Calculated properties

hexagonal GaN, gallium vacancy defect paired with a sulfur-on-nitrogen substitution, charge +1, spin 3/2, about C3v symmetry, nucleus: Ga with 3 N at 1.92 to 1.93 Å and 1 S at 2.29 Å, 3.32 Å from the atom with the most spin, mean of 3 alike | r2SCAN on HSE06 geometries (remark: the ground state is unsure; the isotropic part lacks core polarization; in a test radical the isotropic part was over 25% off the all-electron value) | A<sub>iso</sub>(⁶⁹Ga): -0.86 MHz | anisotropic part (A∥ − a<sub>iso</sub>)/2 of the ⁶⁹Ga hyperfine interaction: 1.03 MHz
β-Ga<sub>2</sub>O<sub>3</sub> (C2/m), silicon-on-gallium substitution paired with a lithium-on-gallium substitution, charge +1, spin 1, on the Ga site with 4 O at a mean 1.84 Å and the Ga site with 4 O at a mean 1.84 Å, about C1 symmetry, nucleus: Ga with 6 O at 1.91 to 2.09 Å, 2.0 Å from the atom with the most spin | DD-PBE0 on HSE06 geometries (remark: the isotropic part lacks core polarization) | A<sub>iso</sub>(⁶⁹Ga): -37.2 MHz | anisotropic part (A∥ − a<sub>iso</sub>)/2 of the ⁶⁹Ga hyperfine interaction: -0.35 MHz